Cu4NiPt3Sc4Sn4 (No. 215), biaxial ε∥ = +2%, (001) plane / r2SCAN / theoretical density: 9.621 g/cm3 / average nearest-neighbor distance: 2.761 Å / minimum first-shell distance around Sc: 2.769 Å / distance from Sc to its farthest first-shell neighbor: 3.347 Å / εzz (z normal to the (001) plane): -3.375 %
Sc3NiZn2 (P-3m1) / r2SCAN / theoretical density: 5.128 g/cm3 / average nearest-neighbor distance: 2.810 Å / a-axis lattice constant: 4.620 Å / c-axis length: 5.680 Å / mean distance d_avg of the 8 nearest atoms from the Ni site: 2.816 Å
O4PtTi (No. 10) / PBEsol / theoretical density: 7.999 g/cm3 / average nearest-neighbor distance: 1.967 Å / a-axis lattice constant: 4.547 Å / b-axis lattice constant: 3.064 Å / c-axis length: 4.573 Å / interaxial angle β in the conventional cell: 90.50 deg
B2Nb (No. 194) / r2SCAN / theoretical density: 6.422 g/cm3 / average nearest-neighbor distance: 1.960 Å / a-axis lattice constant: 3.054 Å / c-axis length: 14.66 Å / mean distance d_avg of the 10 nearest atoms from the Nb site: 2.424 Å; vs measured: B2Nb (hexagonal, P6/mmm): density = 6.98 g/cm³
rock-salt CaO, biaxial ε∥ = -3.6%, (110) plane / HSE06 / theoretical density: 3.549 g/cm3 / average nearest-neighbor distance: 2.313 Å / minimum first-shell distance around O: 2.313 Å / distance from O to its farthest first-shell neighbor: 2.384 Å / εzz (z normal to the (110) plane): 2.238 %; vs measured: unstrained CaO (Fm-3m): density = 3.35 g/cm³ (theoretical (fully dense))
InNi4SbSn2 (No. 139) / PBEsol / theoretical density: 8.477 g/cm3 / average nearest-neighbor distance: 2.580 Å / a-axis lattice constant: 5.174 Å / c-axis length: 10.37 Å / mean distance d_avg of the 6 nearest atoms from the Ni site: 2.589 Å
C2N2O (No. 64) / HSE06+D3 / theoretical density: 1.257 g/cm3 / average nearest-neighbor distance: 1.182 Å / a-axis lattice constant: 8.193 Å / b-axis lattice constant: 6.901 Å / c-axis length: 12.72 Å / mean distance d_avg of the 2 nearest atoms from the O site: 1.304 Å
NbPt2Se6 (C2/m) / r2SCAN+D3(BJ) / theoretical density: 7.859 g/cm3 / average nearest-neighbor distance: 2.529 Å / a-axis lattice constant: 13.27 Å / b-axis lattice constant: 3.667 Å / c-axis length: 8.613 Å / interaxial angle β in the conventional cell: 105.3 deg
Ba2O8Os3 (No. 12) / r2SCAN / theoretical density: 8.185 g/cm3 / average nearest-neighbor distance: 2.085 Å / a-axis lattice constant: 11.73 Å / b-axis lattice constant: 6.501 Å / c-axis length: 5.546 Å / interaxial angle β in the conventional cell: 111.0 deg
CGe2Sn7 (No. 44) / r2SCAN / theoretical density: 5.751 g/cm3 / average nearest-neighbor distance: 2.596 Å / a-axis lattice constant: 4.257 Å / b-axis lattice constant: 4.312 Å / c-axis length: 31.09 Å / mean distance d_avg of the 4 nearest atoms from the Sn site: 2.729 Å
AsBiLa2 (No. 227) / r2SCAN / theoretical density: 7.043 g/cm3 / average nearest-neighbor distance: 3.173 Å / a-axis lattice constant: 12.84 Å
Hf5Al (P-62m) / r2SCAN / theoretical density: 12.09 g/cm3 / average nearest-neighbor distance: 3.040 Å / a-axis lattice constant: 5.424 Å / c-axis length: 4.957 Å / mean distance d_avg of the 12 nearest atoms from the Hf site: 3.104 Å